DFT results

Task: estimate the HSE result for Be_In in bixbyite indium oxide [Ia-3, No. 206] (charge +1, spin 1, on the In site with 6 O at a mean 2.19 Å, about C1 symmetry, nucleus: In with 6 O at 2.11 to 2.20 Å, 2.17 Å from the atom with the most spin) (remark: a lower, rearranged state exists).
Answer: quadrupole coupling eQVzz/h of ¹¹⁵In -156 MHz, field-gradient asymmetry η 0.31, net spin on the atom (in its Voronoi cell) -0.009 electrons, net s spin on the atom (in its PAW sphere) -0.005 electrons, net p spin on the atom (in its PAW sphere) -0.007 electrons and net d spin on the atom (in its PAW sphere) -0.001 electrons